Compound  Space group  Method  Ionisation potential of the most stable crystal face from one-shot GW [eV]  one-shot GW electron affinity at the most stable facet [eV]
Al2 Ge1 Se1 (112) surface  P-4m2  band alignment in G0W0 (on r²SCAN's bands)  5.81  4.31